Simulation summary

* perovskite polymorph of AgNbO3, P21/c, cell relaxed at zero pressure, pseudocubic frame with a ≤ b ≤ c: PBEsol on r²SCAN+rVV10 geometries (remark: not checked against measurements) average silver Born charge along a 1.40 e, ⟨Z*bb⟩ of Ag 1.40 e, mean cc component of the Born effective charge tensor of Ag 1.41 e, average niobium Born charge along a 8.47 e, ⟨Z*bb⟩ of Nb 8.47 e, mean cc component of the Born effective charge tensor of Nb 7.83 e